Computed values

Calculations on an In dangling bond (backed by two As and one O) with Si in place of the In near the interface of HfO2 on In-terminated InAs(001) (0.2 Å into the InAs from interface 1, the upper cation-terminated (001) face of InAs against HfO2) with r²SCAN (remark: one site in one model; one charge is only metastable; the same calculation in HSE06 missed its lab check) yield a +1/0 trap level above the InAs valence band edge of 0.70 eV.